Calculated properties

monoclinic ZrO2 (P2_1/c, No. 14), N(O)–Ta(Zr) pair | PBE0 (remark: N_O–Ta_Zr(+8) may not be converged; N_O–Ta_Zr(+6) may not be converged) | transition level above valence band (+8/+6) 0.65 eV
NZP-type RbZr2(PO4)3, C(O) defect, 36f (0.05, 0.21, 0.2) | r²SCAN with HSE06 band edges (remark: further charges may be stable) | transition level above valence band (+4/+2) 1.46 eV | transition level below conduction band (+4/+2) 4.86 eV | transition level above valence band (+2/0) 2.50 eV | transition level below conduction band (+2/0) 3.82 eV | transition level above valence band (0/-1) 4.01 eV | transition level below conduction band (0/-1) 2.32 eV
smirnite (Bi2O2(TeO3)), Fe(Te) defect | HSE06 hybrid DFT | transition level above valence band (+2/-1) 0.84 eV | transition level below conduction band (+2/-1) 2.30 eV | transition level above valence band (-1/-2) 2.02 eV | transition level below conduction band (-1/-2) 1.12 eV
Pb(OH)Cl (C2/m), N on O's site | HSE06 hybrid DFT | transition level above valence band (+2/+1) 1.01 eV | transition level below conduction band (+2/+1) 2.78 eV | transition level above valence band (+1/-1) 1.30 eV | transition level below conduction band (+1/-1) 2.48 eV
Ba2SrTeO6 (R-3, No. 148), Sb(Te) defect | r²SCAN with HSE06 band edges | transition level above valence band (0/-1) 1.24 eV | transition level below conduction band (0/-1) 4.04 eV
M-HoTaO4, Ta(i) defect | HSE06 hybrid DFT (remark: further charges may be stable; 4f levels left out) | transition level above valence band (+5/+3) 3.03 eV | transition level below conduction band (+5/+3) 2.69 eV | transition level above valence band (+3/+1) 3.65 eV | transition level below conduction band (+3/+1) 2.07 eV | transition level above valence band (+1/0) 4.40 eV | transition level below conduction band (+1/0) 1.32 eV
Cu2HgIn2S5 (Cm, No. 8), H(i) defect | HSE06 hybrid DFT | transition level above valence band (+1/0) 0.74 eV | transition level below conduction band (+1/0) 0.00 eV
ferroelectric orthorhombic HfO2, Sc(Hf) defect | PBE0 | transition level above valence band (0/-1) 1.10 eV